* AgSbS$_{3}$ (space group C2/m): PET-MAD-S 1.6 (machine-learned potential) bulk modulus 15 GPa
* In$_{3}$P$_{2}$As (space group P3m1): DFT-PBEsol a-axis lattice constant 4.205 Å, length of lattice vector c 10.30 Å, D$_{calc}$ 5.069 g/cm³, average nearest-neighbor distance ⟨d$_{NN}$⟩ 2.558 Å, shortest interatomic distance 2.544 Å
* Mg$_{3}$CuO$_{4}$ (space group Pm-3m), neutral V$_{\mathrm{Cu}}$, 32-atom simulation cell: DFT-r2SCAN mean outward displacement of first-shell atoms from the defect site 0.176 Å, maximum host-atom displacement 0.176 Å
* LaScTa2O8 (space group Cm): DFT-r2SCAN (remark: doubtful: it includes the strain energy of another functional's geometry) ΔH$_{f}$ -3.45 eV per atom
* PtPd2Ni3Si3 (space group Amm2), (010) surface, 10.6 Å film: DFT-PBEsol electron work function 4.69 eV
* (100) Li$_{3}$AgCl$_{3}$Br surface (space group I4mm), film 10.3 angstroms in thickness: GLLB-SC calculated smallest valence-to-conduction band gap at the same k-point 5.545 eV
* CoRuPt₂Ni₄Si₈ (space group No. 8): MS2 (remark: doubtful: it includes the strain energy of another functional's geometry) ΔH$_{f}$ -0.40 eV per atom
* (110) bcc gold surface, film 6.9 angstroms in thickness: DFT-PBEsol surface energy σ 1.09 J/m^2; vs expt.: Au (Fm-3m): mean surface energy = 1.41 J/m² (near melting point)